monoclinic ordered Sn$_2$HgS$_{1.5}$Te$_{1.5}$ in Pm, No. 6
functional: GGA-PBEsol
onset of the high-absorption region (α ≥ 10/μm): 1.018 eV
R at 589 nm: 51.10 %
index of refraction at 589 nm: 4.129
589 nm extinction coefficient: 2.733
index of refraction at 193 nm: 1.279
193 nm extinction coefficient: 1.896

monoclinic copper silver titanium telluride Cu$_2$Ag$_2$TiTe$_4$ in C2, No. 5
functional: GAM
onset of the high-absorption region (α ≥ 10/μm): 1.429 eV
R at 589 nm: 40.01 %
index of refraction at 589 nm: 3.300
589 nm extinction coefficient: 1.874
index of refraction at 193 nm: 1.623
193 nm extinction coefficient: 1.975